formula	space group	case	functional	remark	result
AlN	-	C substituting for N, neutral defect, S = 1/2, directionally averaged	r2SCAN + T-matrix and Boltzmann transport	this method missed its lab check; leaves out scattering by the defect's spin or reorientation	threshold defect concentration (10% decrease in lattice thermal conductivity κ_lat, 300 K) 2e+18 cm⁻³; threshold defect concentration (50% decrease in lattice thermal conductivity κ_lat, 300 K) 4.4e+19 cm⁻³
baddeleyite-type HfO2	-	Fe substituting for Hf, charge state -1, 5 unpaired electrons, free-carrier scattering neglected, directionally averaged	HSE06 (partly with r2SCAN force constants) + T-matrix and Boltzmann transport	the same calculation in r2SCAN missed its lab check on dopants that give free carriers; the defect's scattering is probably a little low; leaves out scattering by the defect's spin or reorientation; the host's anharmonic force constants fit less well than usual	threshold defect concentration (10% decrease in lattice thermal conductivity κ_lat, 300 K) 7.7e+19 cm⁻³
cubic BN	-	P substituting for B, q = +2, no scattering by free electrons or holes	r2SCAN + T-matrix and Boltzmann transport	this method missed its lab check on dopants that give free carriers; the defect's scattering is probably a little low	threshold defect concentration (10% decrease in lattice thermal conductivity κ_lat, 300 K) 1.1e+19 cm⁻³; threshold defect concentration (50% decrease in lattice thermal conductivity κ_lat, 300 K) 1.9e+20 cm⁻³
bixbyite In2O3	Ia-3	interstitial B, charge +3, no free-carrier scattering	PBEsol (partly with r2SCAN force constants) + T-matrix and Boltzmann transport	the same calculation in r2SCAN missed its lab check on dopants that give free carriers; the defect's scattering is probably a little low	threshold defect concentration (10% decrease in lattice thermal conductivity κ_lat, 300 K) 2.2e+19 cm⁻³; threshold defect concentration (50% decrease in lattice thermal conductivity κ_lat, 300 K) 4e+20 cm⁻³
GaAs	-	Si substituting for Ga, q = +1, no scattering by free electrons or holes	HSE06 (partly with r2SCAN force constants) + T-matrix and Boltzmann transport	the same calculation in r2SCAN missed its lab check on dopants that give free carriers; the defect's scattering is probably a little low	threshold defect concentration (10% decrease in lattice thermal conductivity κ_lat, 300 K) 4.2e+19 cm⁻³; threshold defect concentration (50% decrease in lattice thermal conductivity κ_lat, 300 K) 8.4e+20 cm⁻³
beta-Si3N4	P6_3/m, no. 176	As substituting for Si, defects of charge +1, no scattering by free electrons or holes, mean over crystal directions	r2SCAN + T-matrix and Boltzmann transport	this method missed its lab check on dopants that give free carriers; the defect's scattering is probably a little low; this method makes the pure crystal's conductivity far too high; a defect's relative effect may be much too large	threshold defect concentration (10% decrease in lattice thermal conductivity κ_lat, 300 K) 9.5e+18 cm⁻³; threshold defect concentration (50% decrease in lattice thermal conductivity κ_lat, 300 K) 1.4e+20 cm⁻³
AlSb	-	C substituting for Sb, q = -1, no scattering by free electrons or holes	HSE06 (partly with r2SCAN force constants) + T-matrix and Boltzmann transport	the same calculation in r2SCAN missed its lab check on dopants that give free carriers; the defect's scattering is probably a little low	threshold defect concentration (10% decrease in lattice thermal conductivity κ_lat, 300 K) 2.5e+18 cm⁻³; threshold defect concentration (50% decrease in lattice thermal conductivity κ_lat, 300 K) 4.7e+19 cm⁻³
3C-SiC	-	Mn substituting for C, charge state +2, 3 unpaired electrons, off-site Mn resembling a vacancy-interstitial pair, free-carrier scattering neglected	r2SCAN + T-matrix and Boltzmann transport	this method missed its lab check on dopants that give free carriers; the defect's scattering is probably a little low; leaves out scattering by the defect's spin or reorientation; may not be converged in the phonon mesh	threshold defect concentration (10% decrease in lattice thermal conductivity κ_lat, 300 K) 2.1e+18 cm⁻³; threshold defect concentration (50% decrease in lattice thermal conductivity κ_lat, 300 K) 3.7e+19 cm⁻³
corundum (Al2O3)	-	Ru substituting for Al, defects of charge -1, no scattering by free electrons or holes, mean over crystal directions	HSE06 (partly with r2SCAN force constants) + T-matrix and Boltzmann transport	the same calculation in r2SCAN missed its lab check on dopants that give free carriers; the defect's scattering is probably a little low	threshold defect concentration (10% decrease in lattice thermal conductivity κ_lat, 300 K) 3e+19 cm⁻³; threshold defect concentration (50% decrease in lattice thermal conductivity κ_lat, 300 K) 5.1e+20 cm⁻³
Ge	-	O substitutional, charge-neutral defect, O displaced from the lattice site after relaxation	r2SCAN + T-matrix and Boltzmann transport	this method missed its lab check; rough, as an atom is too loosely held to be harmonic; sensitive to a small gap between the defect's levels	threshold defect concentration (10% decrease in lattice thermal conductivity κ_lat, 300 K) 3.2e+18 cm⁻³; threshold defect concentration (50% decrease in lattice thermal conductivity κ_lat, 300 K) 5e+19 cm⁻³
GaP	-	Ga vacancy, q = -3, no scattering by free electrons or holes	r2SCAN + T-matrix and Boltzmann transport	this method missed its lab check on dopants that give free carriers; the defect's scattering is probably a little low; the change in the bonds probably reaches beyond the atoms calculated; a lower structure may have been missed; this charge state may not be the stable one	threshold defect concentration (10% decrease in lattice thermal conductivity κ_lat, 300 K) 2.4e+18 cm⁻³; threshold defect concentration (50% decrease in lattice thermal conductivity κ_lat, 300 K) 3.1e+19 cm⁻³
AlAs	-	C substituting for Al, electrically neutral, paramagnetic with 1 unpaired e⁻	PBEsol (partly with r2SCAN force constants) + T-matrix and Boltzmann transport	the same calculation in r2SCAN missed its lab check; leaves out scattering by the defect's spin or reorientation; the change in the bonds probably reaches beyond the atoms calculated; from a small supercell, whose images affect the defect strongly	threshold defect concentration (10% decrease in lattice thermal conductivity κ_lat, 300 K) 1.6e+19 cm⁻³; threshold defect concentration (50% decrease in lattice thermal conductivity κ_lat, 300 K) 2.3e+20 cm⁻³
zinc blende AlP	-	F substituting for P, neutral charge state, relaxed off-site F, interstitial-vacancy-like configuration	PBEsol (partly with r2SCAN force constants) + T-matrix and Boltzmann transport	the same calculation in r2SCAN missed its lab check	threshold defect concentration (10% decrease in lattice thermal conductivity κ_lat, 300 K) 3.9e+18 cm⁻³; threshold defect concentration (50% decrease in lattice thermal conductivity κ_lat, 300 K) 6.3e+19 cm⁻³
ZnInGaO4	R3m, no. 160	O vacancy, ordered structure, O site coordinated by 3 Ga and 1 Zn, +2 charge state, electron-phonon scattering neglected, directionally averaged	HSE06 (partly with r2SCAN force constants) + T-matrix and Boltzmann transport	the same calculation in r2SCAN missed its lab check on dopants that give free carriers; the defect's scattering is probably a little low; the change in the bonds probably reaches beyond the atoms calculated; the real, disordered material conducts heat much less well; a lower structure may have been missed; this charge state may not be the stable one	threshold defect concentration (10% decrease in lattice thermal conductivity κ_lat, 300 K) 4e+19 cm⁻³; threshold defect concentration (50% decrease in lattice thermal conductivity κ_lat, 300 K) 7e+20 cm⁻³
zinc-blende InP	F-43m	Nb on In's site, neutral, 2 unpaired electrons	PBEsol (partly with r2SCAN force constants) + T-matrix and Boltzmann transport	the same calculation in r2SCAN missed its lab check; leaves out scattering by the defect's spin or reorientation; from a small supercell, whose images affect the defect strongly	threshold defect concentration (10% decrease in lattice thermal conductivity κ_lat, 300 K) 1e+19 cm⁻³; threshold defect concentration (50% decrease in lattice thermal conductivity κ_lat, 300 K) 1.6e+20 cm⁻³
rutile SnO2	P42/mnm	Si on Sn's site, neutral, averaged over directions	HSE06 (partly with r2SCAN force constants) + T-matrix and Boltzmann transport	the same calculation in r2SCAN missed its lab check	threshold defect concentration (10% decrease in lattice thermal conductivity κ_lat, 300 K) 4.6e+19 cm⁻³; threshold defect concentration (50% decrease in lattice thermal conductivity κ_lat, 300 K) 6.7e+20 cm⁻³
cubic diamond (C)	-	H in an interstitial position, electrically neutral, paramagnetic with 1 unpaired e⁻	PBEsol (partly with r2SCAN force constants) + T-matrix and Boltzmann transport	the same calculation in r2SCAN missed its lab check; leaves out scattering by the defect's spin or reorientation; from a small supercell, whose images affect the defect strongly	threshold defect concentration (10% decrease in lattice thermal conductivity κ_lat, 300 K) 6.2e+18 cm⁻³; threshold defect concentration (50% decrease in lattice thermal conductivity κ_lat, 300 K) 1.1e+20 cm⁻³
GaN	-	Ni in an interstitial position, charge state +2, 2 unpaired electrons, free-carrier scattering neglected, directionally averaged	r2SCAN + T-matrix and Boltzmann transport	this method missed its lab check on dopants that give free carriers; the defect's scattering is probably a little low; leaves out scattering by the defect's spin or reorientation	threshold defect concentration (10% decrease in lattice thermal conductivity κ_lat, 300 K) 6.1e+18 cm⁻³; threshold defect concentration (50% decrease in lattice thermal conductivity κ_lat, 300 K) 9.6e+19 cm⁻³
α-Ga2O3	R-3c, no. 167	Mg substituting for Ga, defects of charge -1, no scattering by free electrons or holes, mean over crystal directions	r2SCAN + T-matrix and Boltzmann transport	this method missed its lab check on dopants that give free carriers; the defect's scattering is probably a little low	threshold defect concentration (10% decrease in lattice thermal conductivity κ_lat, 300 K) 3.8e+20 cm⁻³
zinc-blende GeSi	F-43m	Ru on Ge's site, ordered model, neutral	HSE06 (partly with r2SCAN force constants) + T-matrix and Boltzmann transport	the same calculation in r2SCAN missed its lab check; from a small supercell, whose images affect the defect strongly; the real, disordered material conducts heat much less well	threshold defect concentration (10% decrease in lattice thermal conductivity κ_lat, 300 K) 1.2e+19 cm⁻³; threshold defect concentration (50% decrease in lattice thermal conductivity κ_lat, 300 K) 2e+20 cm⁻³
wurtzite ZnO	P63mc	La on Zn's site, charge +1, no free-carrier scattering, averaged over directions	HSE06 (partly with r2SCAN force constants) + T-matrix and Boltzmann transport	the same calculation in r2SCAN missed its lab check on dopants that give free carriers; the defect's scattering is probably a little low	threshold defect concentration (10% decrease in lattice thermal conductivity κ_lat, 300 K) 4.7e+18 cm⁻³; threshold defect concentration (50% decrease in lattice thermal conductivity κ_lat, 300 K) 1.2e+20 cm⁻³
MgO	-	Pt substituting for Mg, q = +2, no scattering by free electrons or holes	r2SCAN + T-matrix and Boltzmann transport	this method missed its lab check on dopants that give free carriers; the defect's scattering is probably a little low	threshold defect concentration (10% decrease in lattice thermal conductivity κ_lat, 300 K) 1.6e+19 cm⁻³; threshold defect concentration (50% decrease in lattice thermal conductivity κ_lat, 300 K) 2.3e+20 cm⁻³